Calculations on neutral $\mathrm{V_{Cd}}$ (site 2 of 2) in Cd$_{6}$S$_{7}$Zn (R3, No. 146) (relative to the pure elements, supercell of 28 atoms) with DFT-PBEsol yield an E$_{f}$ of 4.01 eV.
Calculations on neutral $\mathrm{V_{C}}$ in CHf$_{2}$In MAX phase (relative to the pure elements, supercell of 32 atoms) with MACE-MPA-0 (machine-learned potential) yield an E$_{f}$ of 3.22 eV.
With DFT-PBEsol, we obtain for neutral $\mathrm{V_{Ta}}$ (site 2 of 2) in C$_{4}$HfNbTa$_{2}$ (P2/m, No. 10) (relative to the pure elements, supercell of 32 atoms) an E$_{f}$ of 5.82 eV.
With PBE+D3(BJ), we obtain for a neutral Ga-on-In antisite in InGaPAs (R3m) (28-atom cell, from the pure elements) (remark: doubtful: it includes the strain energy of another functional's geometry) an E$_{f}$ of -0.25 eV.